1. Tb3PS2 (Immm, no. 71): r2SCAN meta-GGA (remark: 4f levels left out) calculated band gap 0.00 eV
2. HfPd2Ag3 (P4/mmm, no. 123): DFT (PBEsol) calculated band gap 0.00 eV
3. ZnSi5As2 (P-4m2, no. 115): HSE06 hybrid DFT calculated band gap 0.78 eV
4. CaPb2SnSe4 (P4/mmm, no. 123): r²SCAN+rVV10 calculated band gap 0.00 eV